Computed values

Crystal	Theory	Remark	Mo-O bond length within the adsorbate [Å]
MoO(C2H4)Cl3 adsorbed on Mo(110)	rev-vdW-DF2	some starts fell apart, so it may be short-lived	2.17
MoOBr3 adsorbed on Mo/Si-terminated tetragonal MoSi2(110)	rev-vdW-DF2	-	1.82